Simulation summary

Q: What does HSE06, on the structure from r2SCAN+U give for rhombohedral FeO₂₄P₆Sb₃ in R3?
A: The clamped-ion dielectric permittivity ε(∞) is 2.77.

Q: What does DFT-HSE06 give for LaAuO2 in R-3m?
A: The clamped-ion dielectric permittivity ε(∞) is 4.38, the frequency of the lowest-lying optic mode at the zone centre is 85 cm-1 and the highest zone-centre phonon wavenumber with the longitudinal-optical (LO) correction is 653 cm-1.

Q: What does DFT-HSE06 give for monoclinic distrontium silicate?
A: The clamped-ion dielectric permittivity ε(∞) is 2.96, the frequency of the lowest-lying optic mode at the zone centre is 69 cm-1 and the highest zone-centre phonon wavenumber with the longitudinal-optical (LO) correction is 1032 cm-1.

Task: estimate the DFT-r2SCAN result for cubic ordered Sr₀.₇₅Ca₀.₂₅O in Pm-3m.
Answer: clamped-ion dielectric permittivity ε(∞) 3.53, frequency of the lowest-lying optic mode at the zone centre 88 cm-1 and highest zone-centre phonon wavenumber with the longitudinal-optical (LO) correction 495 cm-1

Task: estimate the HSE06, on the structure from r2SCAN+U result for tetragonal Ba₃Mo₂O₇ in I4/mmm.
Answer: clamped-ion dielectric permittivity ε(∞) 5.92

Task: estimate the DFT-HSE06 result for orthorhombic CdCsLuTe₃ in Cmcm.
Answer: clamped-ion dielectric permittivity ε(∞) 5.68, frequency of the lowest-lying optic mode at the zone centre 27 cm-1 and highest zone-centre phonon wavenumber with the longitudinal-optical (LO) correction 175 cm-1

Task: estimate the r2SCANh result for triclinic ordered Sr₀.₅Ca₁.₅LaBiO₆ in P1.
Answer: clamped-ion dielectric permittivity ε(∞) 3.95, frequency of the lowest-lying optic mode at the zone centre 71 cm-1 and highest zone-centre phonon wavenumber with the longitudinal-optical (LO) correction 648 cm-1

Q: What does DFT-HSE06 give for rhombohedral Ca₃I₈Na₂ in R-3m?
A: The clamped-ion dielectric permittivity ε(∞) is 3.10, the frequency of the lowest-lying optic mode at the zone centre is 31 cm-1 and the highest zone-centre phonon wavenumber with the longitudinal-optical (LO) correction is 218 cm-1.

Q: What does DFT-r2SCAN give for orthorhombic N₂O₃Ti₃ in Cmcm?
A: The clamped-ion dielectric permittivity ε(∞) is 7.72, the frequency of the lowest-lying optic mode at the zone centre is 128 cm-1, the highest zone-centre phonon wavenumber with the longitudinal-optical (LO) correction is 839 cm-1 and the average frequency ω_avg of the polar lattice vibrations is 255 cm-1.

Task: estimate the PBEsol+U, on the structure from r2SCAN+rVV10 result for trigonal Cd₂MnTe₃ in P3m1.
Answer: clamped-ion dielectric permittivity ε(∞) 8.06

Task: estimate the DFT-r2SCAN result for Li2CaSiS4 in I-42m.
Answer: clamped-ion dielectric permittivity ε(∞) 4.51, frequency of the lowest-lying optic mode at the zone centre 130 cm-1, highest zone-centre phonon wavenumber with the longitudinal-optical (LO) correction 571 cm-1 and average frequency ω_avg of the polar lattice vibrations 154 cm-1

Task: estimate the HSE06, on the structure from r2SCAN+U result for triclinic CuGd₃O₆ in P-1.
Answer: clamped-ion dielectric permittivity ε(∞) 4.74

Task: estimate the r2SCANh result for tetragonal BeCdGe₂P₄ in I-4.
Answer: clamped-ion dielectric permittivity ε(∞) 9.67, frequency of the lowest-lying optic mode at the zone centre 98 cm-1 and highest zone-centre phonon wavenumber with the longitudinal-optical (LO) correction 535 cm-1

Task: estimate the DFT-r2SCAN result for MgGa2SnN4 in I-42m.
Answer: clamped-ion dielectric permittivity ε(∞) 5.73, frequency of the lowest-lying optic mode at the zone centre 177 cm-1, highest zone-centre phonon wavenumber with the longitudinal-optical (LO) correction 720 cm-1 and average frequency ω_avg of the polar lattice vibrations 516 cm-1

Q: What does HSE06, on the structure from r2SCAN give for rhombohedral CdMnO₆Sn₂ in R3?
A: The clamped-ion dielectric permittivity ε(∞) is 4.03.

Q: What does r2SCANh give for Sr3Zr2O7 in I4/mmm?
A: The clamped-ion dielectric permittivity ε(∞) is 3.81, the frequency of the lowest-lying optic mode at the zone centre is -24 cm-1 and the highest zone-centre phonon wavenumber with the longitudinal-optical (LO) correction is 755 cm-1.